DFT results

Q: What does GGA-PBE give for tetragonal Co₂NiSi₆ in I4/mmm (+1% uniaxial strain parallel to [100]) (remark: without LO-TO splitting)?
A: The top zone-centre optical mode is 400 cm-1.

Task: estimate the GGA-PBEsol result for monoclinic CrMnPGe in Cm (-2% uniaxial strain parallel to [100]) (remark: doubtful).
Answer: atomic volume 12 Å^3/atom

Task: estimate the GGA-PBE result for monoclinic Co₄Ge₇Si in C2 (+1.5% uniaxial strain parallel to [100]).
Answer: calculated band-gap energy 0.0 eV

In the lab, unstrained GaP (F-43m) shows a shear modulus of 56.5 GPa, a Young's modulus of 142 GPa and a C11 of 140.5 GPa (298 K). In the lab, unstrained GaP (cubic, F-43m) shows a C12 of 63 GPa (single crystal, 298 K) and a C44 of 70.5 GPa (single crystal).
Task: estimate the GGA-PBE result for GaP (same cell size and shape as GaAs).
Answer: arithmetic mean of the Voigt and Reuss shear moduli 42.54 GPa, isotropic Young's modulus in the Voigt–Reuss–Hill (VRH) scheme 93.75 GPa, C11 84.52 GPa, C12 16.62 GPa and C44 49.47 GPa

Task: estimate the TPSS result for orthorhombic CSiO₄ in Imm2.
Answer: E_f -1.7 eV/atom

Q: What does LDA give for trigonal MoSeS in P3̄m1 (-0.8% biaxial strain parallel to (0001))?
A: The hole eff. mass (directional harmonic avg.) is 0.836 m_e.

Q: What does SevenNet-0 (machine-learned potential) give for tetragonal Mg₅Cd₂O₇ in I4/mmm?
A: The K_0 is 154 GPa.

Task: estimate the PBE+D3(BJ) result for rhombohedral Sc₂Cl₃Br₃ in R3.
Answer: atomic volume 28 Å^3/atom

Q: What does GGA-PBEsol give for Nb3VB4 in Pm (remark: doubtful: it includes the strain energy of another functional's geometry)?
A: The E_f is -0.8 eV/atom.

In the lab, unstrained CdSe (P63mc) shows a band gap of 1.74 eV (300 K).
Q: What does PBEsol0 give for hexagonal CdSe (under uniaxial strain of +2% in the [0001] direction, other dimensions fixed)?
A: The calculated band-gap energy is 1.8 eV.

In the lab, Li3Sb (P63/mmc) shows a = 4.71, c = 8.33 Å (DO18) and a density of 2.96 g/cm³ (α, Na3As type, high-temperature modification).
Q: What does GGA-PBE give for hexagonal Li₃Sb in P6₃/mmc?
A: The unit-cell parameter a is 4.681 Å, the cell length c is 8.327 Å, the crystal density is 2.996 g cm⁻³ and the average nearest-neighbor distance ⟨d_NN⟩ is 2.703 Å.

Q: What does optB88-vdW give for trigonal Zn₂AsBr in P3m1?
A: The E_f is -0.5 eV/atom.